monoclinic Lu2Hf4O11 (Cm, no. 8)
functional: G0W0 with the Bethe-Salpeter equation (from r²SCAN)
G0W0-BSE energy of the first direct exciton: 6.17 eV
theoretical excitonic binding energy entering the optical bandgap: 0.64 eV

orthorhombic BeCO3 (beryllium carbonate) (Ama2, no. 40)
functional: G0W0 with the Bethe-Salpeter equation (from r²SCAN)
G0W0-BSE energy of the first direct exciton: 6.97 eV
theoretical excitonic binding energy entering the optical bandgap: 3.47 eV

BaSrZrSnO6 (F-43m)
functional: G0W0 with the Bethe-Salpeter equation (from r²SCAN)
G0W0-BSE energy of the first direct exciton: 5.89 eV